{"compound": "rhombohedral GaGe₂Te₂Tl", "space_group": "R3m", "system": "isolated sheet, 1 monolayer", "method": "HSE06", "calculated band gap [eV]": 0.36}
{"compound": "Si2CO6", "space_group": "C2", "system": "Sb substituting for Si, 12.5% Sb", "method": "r²SCAN", "net spin magnetization integrated over the cell [μB]": 1, "highest spin magnetic moment among all atomic sites [μB]": 0.180}
{"compound": "monoclinic C₂Li₄O₅S", "space_group": "C2", "method": "r²SCAN", "remark": "doubtful: it includes the strain energy of another functional's geometry", "ΔH_mix relative to Li₂CO₃ (C2/c) and Li₂CS₃ (C2/c) [meV per atom]": 32.78}
{"compound": "trigonal AlAs₂In₂P", "space_group": "P3m1", "system": "(112̄0) surface plane, film 6.3 angstroms in thickness", "method": "MACE-MPA-0 (machine-learned potential)", "specific surface energy [J/m2]": 0.53}
{"compound": "tetragonal CoFe₂Mn", "space_group": "P4/mmm", "system": "(110) surface plane, film 7.8 angstroms in thickness", "method": "PBEsol", "net magnetic moment μ [Bohr magnetons per atom]": 2.05}
{"compound": "orthorhombic ordered CsPbBr₁.₅Cl₁.₅", "space_group": "Fmmm", "method": "MACE-MPA-0+D3(BJ) (machine-learned potential)", "Debye temperature derived from elastic moduli [K]": 145.7}
{"compound": "orthorhombic Al₂As₂GaP", "space_group": "Imm2", "system": "(010) surface plane, film 12.0 angstroms in thickness", "method": "LAK", "remark": "doubtful: it includes the strain energy of another functional's geometry", "specific surface energy [J/m2]": 0.91}
{"compound": "hexagonal ordered Si₀.₅Ge₀.₅", "space_group": "P6̄m2", "system": "(0001) surface plane, 12.9 Å film with H-terminated surfaces", "method": "PET-MAD-S 1.6 (machine-learned potential)", "γ (relative to bulk and molecular H₂) [J/m2]": 0.346}